Simulation summary

bare MgO(100), ordered monolayer of the alcohol C12H26O (R-OH → RO* + H*, R = dodecyl, H* on a surface anion), 3.79 molecules per nm², 1 per cell | BEEF-vdW on rev-vdW-DF2 geometries (remark: this kind of calculation missed its lab check; such changes were mostly too negative; protons moved, so the layer isn't quite the equation's product) | change in work function on coating (the step in the vacuum level, with no band bending): -0.50 eV
wurtzite Al0.67Sc0.33N with 4.17% Zn on the cation sublattice and 4.17% O on the anion sublattice, unstressed, one Al30Sc16Zn2N46O2 SQS, uniform polarity inversion across the flat-layer hexagonal state | r2SCAN (remark: the same calculation in r2SCAN+rVV10 missed its lab check; real films switch at far lower fields) | intrinsic coercive field from the path's steepest slope (forward): 13.0 MV/cm | intrinsic coercive field from the path's steepest slope (backward): 13.3 MV/cm
otherwise H-covered Ge(001)-2×1, reaction SiH2Cl2(g) → SiH2Cl* + Cl* (dissociative adsorption; SiH2Cl goes to the Ge atom and Cl to the B atom) at the two atoms of one dimer (bare Ge and bare B), 2.56 nm² cell | r²SCAN+rVV10 (remark: its electronic state is in doubt) | length of the new Si-Ge bond in the product: 2.37 Å | length of the new Cl-B bond in the product: 1.84 Å
amorphous In-Ga-Zn oxide (In:Ga:Zn = 1:1:4), O atom (bonded to 1 In, 1 Ga and 1 Zn; 2.65 Å from the defect) at interstitial H (charge +1; as a hydroxyl; nearest metals Zn at 2.3 Å, Ga at 2.6 Å, Ga at 2.7 Å, In at 2.9 Å and Zn at 2.9 Å) | LAK on r²SCAN geometries (remark: such values missed their lab check; a learned potential made the glass) | quadrupole coupling C_Q of ¹⁷O: 4.31 MHz
amorphous Ga-Zn mixed oxide with a molar Ga-to-Zn ratio of 1:5, O atom (bonded to 4 Zn; 2.99 Å from the defect) at interstitial H (charge -1; as H on metal; nearest metals Zn at 1.7 Å, Zn at 2.0 Å, Zn at 2.4 Å, Zn at 2.5 Å and Zn at 2.9 Å) | r2SCAN (remark: such values missed their lab check; a learned potential made the glass; usually not the lowest form at this charge) | quadrupole coupling C_Q of ¹⁷O: -1.23 MHz | field-gradient asymmetry η: 0.21
H/Ge(001)-(2×1), H-covered everywhere but the reaction site, reaction B2H6(g) → BH3* + BH3(g) (dissociative adsorption; one BH3 stays on the Ga atom) at the two atoms of one dimer (bare Ge and bare Ga), slab model with a 2.56 nm² lateral cell | r²SCAN+rVV10 (remark: this method missed its lab check on barriers; the products lie above the transition state; the saddle covers only part of the step) | activation barrier (from the adsorbed state): 0.45 eV | transition-state energy (relative to the separated reactants): 0.09 eV | overall barrier (largest rise from any state to a later one, desorption included): 0.99 eV
perovskite BaZrO3 with 1 Al for Zr and 1 Ta for Zr in 8 formula units, lowest arrangement found, stress-free, space group Pm-3m, pseudocubic axes a ≤ b ≤ c | r²SCAN+rVV10 (remark: not checked against measurements) | lattice constant a: 4.144 Å | lattice constant b: 4.144 Å | lattice constant c: 4.144 Å | volume per formula unit: 71.17 Å³ | mean bond angle at the anions that join octahedra: 180.0 degrees
single Ir adatom on 1L-MoSe2 | rev-vdW-DF2 (remark: the same calculation in r2SCAN+rVV10 missed its lab check on metal adatoms) | adsorption energy from the free atom (negative if bound): -3.157 eV
SiH3-SiH3 + HF reaction in water (Si–Si cleavage, cluster model of Si), no further explicit solvent waters, etchant at 1 M, direct pathway, no adduct | PBE0-D3(BJ)/SMD//B3LYP-D4 (remark: this method missed its lab check; the change with temperature is unreliable) | log10 of the Eyring rate per bond in s⁻¹ (80 °C, 1 mol/L of etchant): -15.2
orthorhombic zirconium disilicide [#63], Rh_Zr | r2SCAN (remark: not checked against measurements) | solution energy (against bulk Rh and bulk Zr): 2.07 eV
Si3N4/GaN (polar faces), N atom (bonded to 3 Si at 1.66 to 1.73 Å; 2.3 Å from the defect's centre; 3.9 Å into the amorphous Si3N4 from the interface at the N face (000-1) of GaN) at an N vacancy (charge -1; 4.0 Å into the amorphous Si3N4 from the interface at the N face (000-1) of GaN) in a stack | PBEsol ΔSCF on HSE06 geometries (remark: atoms' shifts narrowly missed their lab check; one small model of the interface; a bond of the stack has broken) | core-level N 1s binding-energy shift (relative to the same atom without the defect): -0.54 eV | initial-state part of the N 1s shift (relative to the same atom without the defect): -0.41 eV | final-state (screening) part of the N 1s shift (relative to the same atom without the defect): -0.13 eV
amorphous In-Zn mixed oxide with a molar In-to-Zn ratio of 1:3, Zn atom (bonded to 4 O; 3.88 Å from the defect) at an O vacancy holding one H (charge -1; as H on metal; the missing O was bonded to 1 In and 3 Zn; nearest metals Zn at 1.5 Å, Zn at 1.9 Å, In at 2.2 Å, Zn at 2.7 Å and Zn at 2.9 Å) | HSE06 on r²SCAN geometries (remark: such values missed their lab check; a learned potential made the glass; it may ionize in a larger cell; metals trap two of the electrons, and in HSE06 such forms are almost never as stable as charge +1) | quadrupole coupling C_Q of ⁶⁷Zn: 18.7 MHz
Ta(110) + 0.8 Cl nm⁻² (terrace), etch step *TaOCl + *Cl → TaOCl2(g) (the Ta is an adatom, and takes Cl from the terrace), periodic surface cell, 1.23 nm² in area | RPBE//r²SCAN+rVV10 (remark: not checked against measurements; the open-shell product is less sure) | reaction energy (to the separated products): 3.69 eV | desorption energy of the gaseous product: 2.80 eV | desorption energy of the gaseous product (from its lowest adsorbed form found): 3.40 eV
monoclinic zirconia, Cl_O-O_i associate, charge -2, spin 1/2, on the O site with 3 Zr at a mean 2.09 Å, about C1 symmetry, nucleus: Zr with 7 O at 2.05 to 2.28 Å, 5.63 Å from the atom with the most spin | HSE06 (remark: hardly checked against measurements for such a metal; much of the isotropic part may be the PAW potential's error; the isotropic part is numerically unsure by about 3 MHz; the orbital term is left out, and may be large; the isotropic part lacks core polarization) | isotropic ⁹¹Zr hyperfine coupling a: -5.15 MHz
reduced-density amorphous InGaZnO4 (ρ = 5.53 g cm⁻³), O atom (neighbours Ga at 1.84 Å (which has 4 O), Zn at 1.92 Å (4 O), In at 2.07 Å (5 O)), pristine, quenched model 8, 1 eV broadening, energies calibrated against the measured ZnO peak | r²SCAN with half a core hole (remark: such values missed their lab check; a learned potential made the glass) | onset of the O K-edge absorption (where the cross-section reaches 0.25 Mb): 532.66 eV | centroid of the O K-edge absorption (over 528 to 548 eV): 538.75 eV | peak energy of the O K-edge absorption (1st of 2 peaks): 535.3 eV | peak energy of the O K-edge absorption (2nd of 2 peaks): 537.1 eV
gaseous Ru(NMe2)3, name: tris(dimethylamido)ruthenium | G0W0@ωB97X-D3(BJ)//ωB97X-D3(BJ) (remark: not checked against measurements) | binding energy of occupied level 7 (counted from the highest, with levels of like energy grouped): 11.9 eV | binding energy of occupied level 8 (counted from the highest, with levels of like energy grouped): 12.0 eV | binding energy of occupied level 9 (counted from the highest, with levels of like energy grouped): 12.8 eV | binding energy of occupied level 10 (counted from the highest, with levels of like energy grouped): 13.5 eV | binding energy of occupied level 11 (counted from the highest, with levels of like energy grouped): 14.8 eV | binding energy of occupied level 12 (counted from the highest, with levels of like energy grouped): 15.1 eV
hexagonal tantalum nitride [#189], vacancy-assisted potassium migration, substitutional on the Ta site, paired with V_Ta | r2SCAN | Bader charge of K (at the transition state): 0.58 e | magnetic moment of K (at the transition state): 0 μB | relaxation volume (at the transition state): 7.6 Å³ | shortest K-N distance (at the transition state): 2.33 Å | shortest K-Ta distance (at the transition state): 2.91 Å
amorphous Ga-Zn mixed oxide with a molar Ga-to-Zn ratio of 5:1, O atom (bonded to 3 Ga and 1 Zn; 3.37 Å from the defect) at interstitial H (charge -1; as a hydroxyl; nearest metals Zn at 2.2 Å, Ga at 2.6 Å, Ga at 2.7 Å, Ga at 2.8 Å and Ga at 2.9 Å) | HSE06 on r²SCAN geometries (remark: such values missed their lab check; a learned potential made the glass; metals trap two of the electrons; includes a lasting rearrangement of the glass) | quadrupole coupling C_Q of ¹⁷O: -3.28 MHz
clean Mo(110) surface, surface Mo atom (bonded to 10 Mo, and to C of the adsorbate; 0.1 Å above the adsorbate-free surface's top heavy atom; one of 2 alike) beside intact adsorbed CH2, θ = 0.89 nm⁻² | r²SCAN+rVV10 | shortest bond length Mo-Mo: 2.69 Å | longest bond length Mo-Mo: 3.15 Å | bond length Mo-C (to the adsorbate): 2.38 Å
Si(100)-(2×1):I with one I per dimer atom, etch step (*Si)2(*SiI)SiI + HCl(g) → (*Si)2SiICl + *SiHI (HCl breaking the Si-Si dimer bond), simulation box with 1.18 nm² in-plane area | RPBE//r²SCAN+rVV10 (remark: not checked against measurements; includes the strain of a crowded layer) | adsorption energy before reaction (negative if bound): 0.00 eV | reaction energy (from the separated reactants to the product): 2.01 eV
OH-terminated α-cristobalite SiO2(101) bearing 4.9 single Si–OH groups per square nanometer, O atom (in C3H9O5Si; bonded to 2 O) of the adsorbed product of the step O-SiMe(OMe)2* + O3 → O-Si(OMe)2(OOOMe)* (earlier: SiMe(OMe)3 binds at O-H and loses OMe as MeOH), θ = 0.61 nm⁻² | r²SCAN ΔSCF on r²SCAN+rVV10 geometries (remark: its lab check passed, but had no case like this; the product may have lower forms; less sure, as electrons probably drifted into a level that the hole pulls down) | core-level O 1s binding energy (from the vacuum level of the adsorbate-free surface, calibrated to one measured line): 540.73 eV | core-level O 1s binding-energy shift (relative to the substrate's own line): 2.76 eV | final-state (screening) part of the O 1s shift (relative to the substrate's own line): -0.49 eV
clean m-HfO2(001), F atom (bonded to Hf of the surface) of reacted MoF6 (split into F4Mo (on Hf and O) and 2 × F (on Hf)), θ = 0.95 nm⁻² | r²SCAN ΔSCF on r²SCAN+rVV10 geometries (remark: its lab check passed, but had no case like this; the surface is metastable, as it has a lower form; other products may be lower) | core-level F 1s binding energy (from the vacuum level of the adsorbate-free surface, calibrated to one measured line): 689.72 eV
(110) face of GaAs with no preadsorbed species, etch step *AsH + HF(g) → F (on 1 Ga) + *AsH-H (HF splitting its H-F bond; once the site has reacted with 1 HF), simulation box with 1.35 nm² in-plane area | r²SCAN+rVV10 | As-H distance at the transition state (a bond that the reaction forms): 1.70 Å | F-H distance at the transition state (a bond that the reaction breaks): 1.31 Å | lower bound on the transition state's imaginary frequency: 621 cm-1
initially bare WO3(001) (monoclinic phase), 5.5 O/nm² exchanged, 2 Cl in for every O out, periodic surface cell, 1.08 nm² in area | HSE06//r²SCAN+rVV10 (remark: a rebuilt layer, which a real surface needn't reach) | shift of the vacuum level from the unmodified surface (against the potential deep in the slab): 0.17 eV
the reaction TiCpCl3* → TiCpCl2* + Cl* on Al-terminated Al3Ti(110) precovered with 2.9 CH3CH(CH2)CH3 per nm², 1.4 nm² cell | rev-vdW-DF2 (remark: the layer rearranges into a higher form than its reference, and a lower one may exist; the search may have missed a lower arrangement of the layer) | Ti-Cl distance in the transition state (breaking bond): 3.18 Å | magnitude of the transition state's imaginary frequency (rigid slab): 69 cm-1 | zero-point correction to the forward barrier: 0.02 eV
protolytic elimination of HF from TaF5 + CH3CH2OH to form Ta(CH3CH2O)F4 in the gas phase | CCSD(T)//ωB97X-D3(BJ) (remark: the same calculation in ωB97M-V missed its lab check on transition metals' reaction enthalpies) | reaction enthalpy at 298 K: -2.7 kJ/mol
amorphous Si3N4 with 4.3 F and 4.3 NH per nm², etch step (*N)2(*NH)SiF + H2O(g) → (*N)2SiF(OH)···*NH2 (H2O adding across the Si-N back bond (to *NH)), at the Si that starts bonded to F at 1.59, N at 1.69, N at 1.80 and N at 1.84 Å, 1.16 nm² cell | r²SCAN+rVV10 (remark: its edge-sharing tetrahedra may be unusually reactive; one patch of a glass that a learned potential made; one site of one small amorphous model; other bonds change too; the surface is metastable, as it has a lower form) | zero-point correction to the reaction energy (from the separated reactants to the product): 0.13 eV
amorphous In-Ga oxide (In:Ga = 2:1), O atom (of those within 4 Å) whose 1s level changes most at an O vacancy holding one H (charge -1; with two electrons trapped on metals) | LAK on r²SCAN geometries (remark: such values missed their lab check; a learned potential made the glass; most sites may ionize in a larger cell; some sites aren't minima in HSE06; some sites include a lasting rearrangement of the glass; most sites are probably less stable than at charge +1) | size of the quadrupole coupling C_Q of ¹⁷O (mean over the 5 sites where it's bonded to 3 In and 1 Ga): 2.48 MHz | size of the quadrupole coupling C_Q of ¹⁷O (mean over the 5 sites where it's bonded to 1 In and 2 Ga): 4.82 MHz
a single Co adatom on Pt(111) under 3% of biaxial tension | transition-state theory on RPBE with PBEsol's prefactor (remark: not checked against measurements) | rate per path of hopping in the easiest direction (25 °C): 1.4e+08 s⁻¹ | rate per path of hopping in the easiest direction (100 °C): 1.1e+09 s⁻¹ | rate per path of hopping in the easiest direction (250 °C): 1.2e+10 s⁻¹ | rate per path of hopping in the easiest direction (400 °C): 4.7e+10 s⁻¹
V on Ru's site in amorphous Ru50Ti50, mean over sites | r2SCAN (remark: this method missed its lab check; a learned potential made the glass; sites were chosen for an easy hop of the host's atom) | activation energy of the vacancy hop relative to Ru's own (barrier difference less binding): 0.02 eV
InAlP2 (P-4m2) with Se on 3.12% of the P sites (6.8×10²⁰ cm⁻³), ordered alloy, periodic array of neutral dopants, at the undoped r2SCAN lattice, no spin-orbit coupling | r2SCAN (remark: not checked against measurements) | shift on doping of the lowest level into which the conduction band edge splits: -0.131 eV | spectral weight of the lowest level into which the conduction band edge splits: 46 % | shift on doping of the second-lowest level into which the conduction band edge splits: 0.022 eV | spectral weight of the second-lowest level into which the conduction band edge splits: 50 %
one bromine atom on suspended monolayer 1H-MoS2 with a single top-side sulfur vacancy | r²SCAN+rVV10 (remark: r2SCAN+rVV10 missed the one such barrier measured; bonds of the sheet break open) | energy relative to the free atom (at the transition state for passing through): 5.49 eV | energy relative to ½ Br2 (at the transition state for passing through): 6.64 eV | energy relative to an adatom on the pristine sheet (at the transition state for passing through): 6.20 eV